According to PBE, Li3PSeS3 (space group Amm2) (remark: doubtful) has an average electron effective mass of 1.11 m_0.

According to PBEsol, YSc2InN4 (space group Pmm2) (+2% biaxial strain in the (001) plane, other dimensions held) has an average electron effective mass of 0.26 m_0.

At the r2SCAN level, MgHgZn2Te4 (space group P-4m2) (-1.5% uniaxial strain along [100]) shows an average electron effective mass of 0.11 m_0.

At the PBE level, HfZrSi2O8 (space group I-4m2) (remark: doubtful) shows an average electron effective mass of 2.15 m_0.